At the r²SCAN level, Al₃As₂Se [P-3m1, #164] shows a density of states within about 0.2 eV of the Fermi level of 0.159 states/eV per atom. At the OFR2 level, Ni₃Ta₂ [P4/nmm, #129] (biaxially strained by -0.5% in the (001) plane) shows a density of states within about 0.2 eV of the Fermi level of 0.474 states/eV per atom. According to GGA-PBEsol, Li₂Ni₅Sn [I4/mmm, #139] has a density of states within about 0.2 eV of the Fermi level of 0.574 states/eV per atom, a shear modulus (Hill average) of 37.62 GPa, a Young's modulus (Hill average) of 101.9 GPa, an elastic constant C11 of 212.2 GPa, an elastic constant C12 of 16.89 GPa and an elastic constant C13 of 118.2 GPa. At the optPBE-vdW level, CuHfInIr [F-43m, #216] shows a density of states within about 0.2 eV of the Fermi level of 0.606 states/eV per atom, a mean Fermi velocity of 4.417 10⁵ m/s, a shear modulus (Hill average) of 37.56 GPa, a Young's modulus (Hill average) of 104.3 GPa, an elastic constant C11 of 175.1 GPa and an elastic constant C12 of 145.2 GPa.